Calculated properties

amorphous TiO2 surface with an OH density of 4.1 nm⁻², tricarbonyl(trimethylenemethane)ruthenium adsorbed on a full inhibitor layer of aniline (bound by aniline + OH* → C6H6N* + H2O; 2.7 per nm²), slab cell with a surface area of 1.46 nm² by r2SCAN+rVV10 (remark: not checked against measurements; one patch of a glass that a learned potential made) => energy change on adsorption of the intact molecule (negative if bound) -0.92 eV
Cu(111) (clean surface), isopropanol adsorbed, slab cell with a surface area of 0.88 nm² by r2SCAN+rVV10 => energy change on adsorption of the intact molecule (negative if bound) -0.71 eV
2×1-reconstructed Ge(100) with both atoms of each dimer terminated by one H apiece, methylsilane adsorbed, slab cell with a surface area of 1.28 nm² by HSE06-D3(BJ)//r2SCAN+rVV10 (remark: not checked against measurements) => energy change on adsorption of the intact molecule (negative if bound) -0.37 eV
W(110) (clean surface), tetrakis(dimethylamido)hafnium adsorbed on a full inhibitor layer of methanesulfonic acid (bound by MeSO3H → CH3SO3* + ½ H2; 6.1 per nm²), less one molecule per cell,, slab cell with a surface area of 1.48 nm² by r2SCAN+rVV10 (remark: not checked against measurements; its electronic state is in doubt) => energy change on adsorption of the intact molecule (negative if bound) -0.81 eV
amorphous Al2O3 with 7.2 OH per nm², carrying the product of O-H* + RuO4 → O-RuO3(OH)*, H2 adsorbed, 1.11 nm² cell by optB88-vdW//r2SCAN+rVV10 (remark: not checked against measurements; one patch of a glass that a learned potential made; the slab has a lower form) => energy change on adsorption of the intact molecule (negative if bound) -0.14 eV
amorphous SiO2 surface with an OH density of 4.1 nm⁻², (cyclopentadienyl)tris(dimethylamido)hafnium adsorbed on a full inhibitor layer of trimethoxy(propyl)silane (bound by Si(nPr)(OMe)3 + H* → SiC5H13O2* + CH4O; 2.8 per nm²), less one molecule per cell,, slab cell with a surface area of 1.45 nm² by r2SCAN+rVV10 (remark: not checked against measurements; one patch of a glass that a learned potential made; the adsorbed precursor has a lower state, perhaps behind a barrier; the slab has a lower form) => energy change on adsorption of the intact molecule (negative if bound) -0.93 eV
monoclinic ZrO2(-111), hydroxylated (4.5 bridging OH per nm²), tricarbonyl(trimethylenemethane)ruthenium adsorbed on a full inhibitor layer of trimethoxy(propyl)silane (bound by Si(nPr)(OMe)3 + H* → SiC5H13O2* + CH4O; 2.3 per nm²), slab cell with a surface area of 1.33 nm² by ωB97M-V//r2SCAN+rVV10 (remark: not checked against measurements; includes a rearrangement of the surface) => energy change on adsorption of the intact molecule (negative if bound) -0.56 eV
clean TiN(100) surface, MoO2Cl2 adsorbed on a full inhibitor layer of ethanethiol (bound by EtSH → C2H5S* + ½ H2; 5.0 per nm²), less one molecule per cell,, slab cell with a surface area of 1.78 nm² by r2SCAN+rVV10 (remark: not checked against measurements; its electronic state is in doubt; the inhibitors move aside, over an unknown barrier) => energy change on adsorption of the intact molecule (negative if bound) -3.15 eV
β-Si3N4(0001) with 6.0 OH and 6.0 NH per nm², bis(dimethylamino)dimethylsilane adsorbed, 1.50 nm² cell by rev-vdW-DF2//r2SCAN+rVV10 (remark: not checked against measurements; the slab has a lower form) => energy change on adsorption of the intact molecule (negative if bound) -0.92 eV
Ru(0001) (clean surface), (diisopropylamino)silane adsorbed on a full inhibitor layer of aniline (bound by aniline → C6H6N* + ½ H2; 1.9 per nm²), less one molecule per cell,, slab cell with a surface area of 1.57 nm² by rev-vdW-DF2//r2SCAN+rVV10 (remark: not checked against measurements) => energy change on adsorption of the intact molecule (negative if bound) -3.27 eV
clean (001) surface of C54-TiSi2, HfCl4 adsorbed on a full inhibitor layer of butanethiol (bound by BuSH → C4H9S* + H*; 5.1 per nm²), less one molecule per cell,, slab cell with a surface area of 1.57 nm² by r2SCAN+rVV10 (remark: not checked against measurements; includes a rearrangement of the surface; it binds more strongly between the inhibitors; the slab has a lower form) => energy change on adsorption of the intact molecule (negative if bound) -0.40 eV
bare Mo(110), diethylzinc adsorbed, 1.12 nm² cell by rev-vdW-DF2//r2SCAN+rVV10 (remark: this method missed its lab check on desorption) => energy change on adsorption of the intact molecule (negative if bound) -1.68 eV
AlN(0001) with every outermost Al atom capped, 75% by NH2 and 25% by NH3, bis(tert-butylimido)bis(dimethylamido)molybdenum adsorbed, slab cell with a surface area of 1.00 nm² by r2SCAN+rVV10 (remark: not checked against measurements; crowded by its periodic images; the polar slab has an unscreened field) => energy change on adsorption of the intact molecule (negative if bound) -0.97 eV
Co(0001) (clean surface), tetrakis(dimethylamido)hafnium adsorbed on a full inhibitor layer of acetic acid (bound by AcOH → C2H3O2* + ½ H2; 6.8 per nm²), slab cell with a surface area of 1.47 nm² by optB88-vdW//r2SCAN+rVV10 (remark: not checked against measurements) => energy change on adsorption of the intact molecule (negative if bound) -0.82 eV
amorphous HfO2 surface with an OH density of 6.7 nm⁻², MoO2Cl2 adsorbed on a full inhibitor layer of ethanol (bound by EtOH + OH* → C2H5O* + H2O; 5.9 per nm²), slab cell with a surface area of 1.19 nm² by r2SCAN+rVV10 (remark: not checked against measurements; one patch of a glass that a learned potential made) => energy change on adsorption of the intact molecule (negative if bound) -0.54 eV
wurtzite CoO(0001) with 5.7 bridging OH per nm² (a model of cobalt's native oxide), HfCl4 adsorbed on a full inhibitor layer of acetic acid (bound by AcOH + OH* → C2H3O2* + H2O; 5.7 per nm²), less one molecule per cell,, 1.40 nm² cell by optB88-vdW//r2SCAN+rVV10 (remark: not checked against measurements; includes a rearrangement of the surface; this method nearly closes the oxide's gap) => energy change on adsorption of the intact molecule (negative if bound) -2.07 eV
amorphous Ta2O5 surface with an OH density of 4.7 nm⁻², bis(acetylacetonato)dicarbonylruthenium adsorbed, slab cell with a surface area of 1.27 nm² by optB88-vdW//r2SCAN+rVV10 (remark: not checked against measurements; crowded by its periodic images; one patch of a glass that a learned potential made; the slab has a lower form) => energy change on adsorption of the intact molecule (negative if bound) -1.91 eV